Computed values

Within PET-OMat-S+D3(BJ) (machine-learned potential), MoSiGe (space group P3212) is found to have a cell volume per atom of 14.0 Å³ per atom.

Ba3As2P4N8O6 (space group P-1) (+2.4% uniaxial deformation along [001]) was studied in MACE-MPA-0 (machine-learned potential), where its cell volume per atom equals 14.2 Å³ per atom.